| Formula | Symmetry | Theory | Highest polar longitudinal frequency [cm-1] |
|---|---|---|---|
| Ba1 F7 Ta1 | Pa$\bar{3}$, #205 | r2SCAN | 651 |
| Ag2HgSiTeS3 | Cm | r²SCAN and r²SCAN+rVV10 | 532 |
| Pb$_2$TiO$_7$Se$_2$ClF | P2$_1$, monoclinic | r2SCAN | 892 |
| Cs$_4$FeO$_3$ (cesium iron oxide) | P$\bar{1}$, triclinic | r²SCAN+U+rVV10 and HSE06 | 596 |
| BaY2ZnO5 | Pnma | r2SCAN | 603 |
| Ag$_2$P$_2$O$_5$F$_2$ | C2/c, monoclinic | r²SCAN and r²SCAN+rVV10 | 1294 |
| HgZnS2 | P-4m2 | r2SCAN | 307 |
| Sr$_2$CrWO$_6$ (strontium chromium tungsten oxide) | P2$_1$/c, monoclinic | r²SCAN+U and HSE06 | 764 |
| dibismuth trimolybdenum dodecaoxide (Bi$_2$Mo$_3$O$_{12}$) | C2/c, monoclinic | r2SCAN | 964 |
| Cs$_3$As$_2$Cl$_9$ | P$\bar{3}$m1, trigonal | r²SCAN and r²SCAN+rVV10 | 311 |
| CuIrF$_6$ (copper iridium fluoride) | P$\bar{1}$, triclinic | PBEsol+U | 642 |
| Sc$_2$GeTe$_4$ | C2/m, monoclinic | r²SCAN and r²SCAN+rVV10 | 259 |